r2SCAN+rVV10 gives the 180° domain boundary on (21-30) in wurtzite InN (stepped IDB* (a kink each 2½ cells), propagating through movement of those kinks, under -4% c-plane biaxial strain) (remark: one structure has almost no gap) an In mean bond length (domain interior) of 2.124 Å, a mean In bond length at the domain wall of 2.115 Å and a mean indium bond length at the transition state of the moving domain wall of 2.111 Å.